{"compound": "Zr4GeP2", "space_group": "P2_1/m", "system": "neutral Zr-on-Ge antisite defect (Zr_Ge), 28-atom cell", "method": "r2SCAN", "average outward breathing displacement of the defect's nearest neighbours [angstrom]": 0.080, "max. displacement of host atoms [angstrom]": 0.152}
{"compound": "tin platinum selenide (Sn4PtSe10)", "space_group": "P-3m1", "system": "neutral Sn vacancy (V_Sn) (site 2 of 2), 45-atom cell", "method": "r2SCAN+rVV10", "remark": "doubtful: the cell's symmetry or starting geometry may have kept it from a lower structure", "average outward breathing displacement of the defect's nearest neighbours [angstrom]": -0.050, "max. displacement of host atoms [angstrom]": 0.856}
{"compound": "chromium gold selenide (CrAuSe4)", "space_group": "P2/m", "system": "neutral Se vacancy (V_Se) (next to 2 Cr and 1 Se), 24-atom cell", "method": "r2SCAN", "average outward breathing displacement of the defect's nearest neighbours [angstrom]": 0.004, "max. displacement of host atoms [angstrom]": 0.423}
{"compound": "lutetium iron silicide (LuFe2Si2)", "space_group": "I4/mmm", "system": "neutral Si vacancy (V_Si), 25-atom cell", "method": "r2SCAN", "remark": "doubtful", "average outward breathing displacement of the defect's nearest neighbours [angstrom]": -0.224, "max. displacement of host atoms [angstrom]": 0.249}
{"compound": "Ca2PdIn intermetallic", "space_group": "P4/mmm", "system": "neutral Ca vacancy (V_Ca), 32-atom cell", "method": "r2SCAN", "average outward breathing displacement of the defect's nearest neighbours [angstrom]": -0.150, "max. displacement of host atoms [angstrom]": 1.638}
{"compound": "Ta4V3", "space_group": "P6/mmm", "system": "neutral Ta vacancy (15-fold site), 28-atom cell", "method": "r2SCAN", "average outward breathing displacement of the defect's nearest neighbours [angstrom]": 0.033, "max. displacement of host atoms [angstrom]": 0.149}
{"compound": "Sc5Sb4Bi", "space_group": "Immm", "system": "neutral Sc vacancy (V_Sc) (site 2 of 3), 30-atom cell", "method": "r2SCAN", "average outward breathing displacement of the defect's nearest neighbours [angstrom]": -0.009, "max. displacement of host atoms [angstrom]": 0.055}
{"compound": "titanium tantalum carbide (Ti7TaC4)", "space_group": "R3m", "system": "neutral C vacancy (V_C) (next to 6 Ti), 24-atom cell", "method": "r2SCAN", "average outward breathing displacement of the defect's nearest neighbours [angstrom]": 0.029, "max. displacement of host atoms [angstrom]": 0.083}
{"compound": "RuFe2Ga intermetallic", "space_group": "F-43m", "system": "neutral Ru vacancy (V_Ru), 32-atom cell", "method": "r2SCAN", "average outward breathing displacement of the defect's nearest neighbours [angstrom]": -0.107, "max. displacement of host atoms [angstrom]": 0.201}
{"compound": "iron nickel silicide (FeNi14Si)", "space_group": "P4/mmm", "system": "neutral Ni vacancy (V_Ni) (site 3 of 5), 32-atom cell", "method": "r2SCAN", "average outward breathing displacement of the defect's nearest neighbours [angstrom]": -0.018, "max. displacement of host atoms [angstrom]": 0.028}
{"compound": "titanium manganese oxide (TiMn2O6)", "space_group": "P-31m", "system": "neutral O vacancy (V_O), 27-atom cell", "method": "r2SCAN", "remark": "not the ground state", "average outward breathing displacement of the defect's nearest neighbours [angstrom]": 0.135, "max. displacement of host atoms [angstrom]": 0.250}
{"compound": "FePt3", "space_group": "P63/mmc", "system": "neutral Pt vacancy, 24-atom cell", "method": "r2SCAN", "average outward breathing displacement of the defect's nearest neighbours [angstrom]": -0.055, "max. displacement of host atoms [angstrom]": 0.073}
{"compound": "In2GaP2As", "space_group": "Cm", "system": "neutral In-on-Ga antisite defect (In_Ga) (next to 1 As and 3 P), 36-atom cell", "method": "r2SCAN", "average outward breathing displacement of the defect's nearest neighbours [angstrom]": 0.143, "max. displacement of host atoms [angstrom]": 0.145}
{"compound": "ScZrPd4Ga2", "space_group": "P-6m2", "system": "neutral Zr vacancy, 32-atom cell", "method": "r2SCAN", "average outward breathing displacement of the defect's nearest neighbours [angstrom]": 0.010, "max. displacement of host atoms [angstrom]": 0.116}
{"compound": "Ti4TaRu3Al2", "space_group": "P4mm", "system": "neutral Ru-on-Al antisite (next to 4 Al, 2 Ru and 8 Ti), 40-atom cell", "method": "r2SCAN", "average outward breathing displacement of the defect's nearest neighbours [angstrom]": -0.030, "max. displacement of host atoms [angstrom]": 0.056}
{"compound": "scandium thallium boride (Sc3TlB)", "space_group": "Pm-3m", "system": "neutral Sc vacancy (V_Sc), 35-atom cell", "method": "r2SCAN", "average outward breathing displacement of the defect's nearest neighbours [angstrom]": 0.100, "max. displacement of host atoms [angstrom]": 0.217}